Computed values

Compound, Symmetry, Functional, Real relative permittivity (n² − k²) at 633 nm, "Optical dielectric constant (imaginary part, 633 nm)"
CaLa2SiN, P4/mmm, r²SCAN, 8.1, 11
In1 Pd1 Ti4, P4/mmm, r²SCAN, -3.0, 30
Ba2 Ga4 Mg1 Sn3, P-4m2, r²SCAN, -0.24, 23
Ca1 La2 Rh1 Sr1, P4/mmm, r²SCAN, -2.4, 15